Calculated properties

## InGaAs2/Ba0.6La0.4O1.2 interface
dielectric-dependent PBE0 results
remark: a learned potential made the glass; this method failed its lab check
theoretical insulator gap: 4.113 eV

## Si/Sm0.7B0.3O1.5 interface
dielectric-dependent PBE0 results
remark: a learned potential made the glass; this method failed its lab check; 4f levels left out
theoretical insulator gap: 6.120 eV

## InAlAs2/Sc0.8Ga0.2O1.5 interface
dielectric-dependent PBE0 results
remark: a learned potential made the glass; this method failed its lab check
theoretical insulator gap: 5.778 eV

## amorphous Nb0.8Ti0.2O1.46N0.63 on 4H-SiC
dielectric-dependent PBE0 results
remark: a learned potential made the glass
theoretical insulator gap: 3.298 eV

## 4H-SiC/Si0.8Nd0.2O1.9 interface
dielectric-dependent PBE0 results
remark: a learned potential made the glass; 4f levels left out
theoretical insulator gap: 7.942 eV

## GaN/Sn0.9Mg0.1O1.9 interface
dielectric-dependent PBE0 results
remark: a learned potential made the glass
theoretical insulator gap: 3.169 eV

## amorphous Ti0.7Ge0.3O2 on InGaP2
dielectric-dependent PBE0 results
remark: a learned potential made the glass; this method failed its lab check
theoretical insulator gap: 5.553 eV

## WSe2 monolayer/Hf0.8Y0.2O1.16N0.5 interface
dielectric-dependent PBE0 results
remark: a learned potential made the glass; this method failed its lab check
theoretical insulator gap: 4.271 eV

## amorphous Ga0.6In0.4O1.5 on GaN
dielectric-dependent PBE0 results
remark: a learned potential made the glass
theoretical insulator gap: 3.628 eV

## SiGe/Nb2O5 interface
dielectric-dependent PBE0 results
remark: a learned potential made the glass; this method failed its lab check
theoretical insulator gap: 5.268 eV

## MoS2 monolayer/Si0.7Mg0.3O1.03N0.44 interface
dielectric-dependent PBE0 results
remark: a learned potential made the glass; this method failed its lab check
theoretical insulator gap: 6.246 eV

## 4H-SiC/La0.9Hf0.1O1.13N0.28 interface
dielectric-dependent PBE0 results
remark: a learned potential made the glass
theoretical insulator gap: 3.589 eV

## Si/Ba0.7B0.3O1.15 interface
dielectric-dependent PBE0 results
remark: a learned potential made the glass; this method failed its lab check
theoretical insulator gap: 5.071 eV

## MoS2 monolayer/Y2O3 interface
dielectric-dependent PBE0 results
remark: a learned potential made the glass; this method failed its lab check
theoretical insulator gap: 5.464 eV

## amorphous Sc0.7Y0.3O1.5 on 4H-SiC
dielectric-dependent PBE0 results
remark: a learned potential made the glass
theoretical insulator gap: 5.824 eV

## MoS2 monolayer/Si0.7Nb0.3O2.15 interface
dielectric-dependent PBE0 results
remark: a learned potential made the glass; this method failed its lab check
theoretical insulator gap: 7.557 eV

## GaN/Zr0.6La0.4O1.8 interface
dielectric-dependent PBE0 results
remark: a learned potential made the glass
theoretical insulator gap: 5.533 eV

## InGaAs2/Zr0.4Ti0.6O2 interface
dielectric-dependent PBE0 results
remark: a learned potential made the glass; this method failed its lab check
theoretical insulator gap: 4.968 eV

## amorphous Al0.6Si0.4O1.24N0.31 on 4H-SiC
dielectric-dependent PBE0 results
remark: a learned potential made the glass
theoretical insulator gap: 6.672 eV

## GaN/Y0.7Ga0.3O1.5 interface
dielectric-dependent PBE0 results
remark: a learned potential made the glass
theoretical insulator gap: 5.532 eV

## MoS2 monolayer/Si0.3Ti0.7O2 interface
dielectric-dependent PBE0 results
remark: a learned potential made the glass; this method failed its lab check
theoretical insulator gap: 5.901 eV

## SiGe/Y0.6Si0.4O1.7 interface
dielectric-dependent PBE0 results
remark: a learned potential made the glass; this method failed its lab check
theoretical insulator gap: 6.907 eV

## amorphous Al0.8Sm0.2O1.5 on GaN
dielectric-dependent PBE0 results
remark: a learned potential made the glass; 4f levels left out
theoretical insulator gap: 6.766 eV

## GaN/Y0.8Ti0.2O1.6 interface
dielectric-dependent PBE0 results
remark: a learned potential made the glass
theoretical insulator gap: 5.505 eV